Calculated properties

According to DFT (PBEsol), the (001) face of N3 Nb1 Ti2 (I4/mmm, tetragonal) (6.4 Å film) has a work function of 3.16 eV.